{"formula": "InGe", "sg": "P4/mmm, no. 123", "xc": "DFT-HSE06", "remark": "doubtful: it includes the strain energy of another functional's geometry", "energy of mixing from In and Ge in the I4/mmm structure [meV/atom]": 34.93}